Calculated properties

Crystal	Symmetry	System	Method	H···A distance (A = nearest acceptor faced by O–H, here O) [Å]	O···O separation in the O–H···O contact with the nearest acceptor that the bond faces [Å]	Donor–hydrogen–acceptor angle for O–H and the nearest acceptor it faces (O) [degrees]
Hf1 O2	Pca2$_1$	interstitial hydrogen atom complexed with a hafnium monovacancy, charge -1, C1 symmetry, atom: the defect's H, with 1 O as neighbours	DFT (r2SCAN)	2.04	2.83	136